| Formula | Space group | Functional | Result |
|---|---|---|---|
| Ru3TiHf2 | P4/mmm, No. 123 | r2SCAN | absorption of a small sphere in water (400 to 700 nm) 8.5 μm²/μm³; absorption of a small sphere in water (700 to 1350 nm) 4.0 μm²/μm³ |
| ScZnKCl6 | P-31c, No. 163 | r2SCAN+rVV10 | nearest neighbours (Zn–Cl) 2.46 Å; nearest neighbours (Sc–Cl) 2.49 Å; nearest neighbours (K–Cl) 3.08 Å |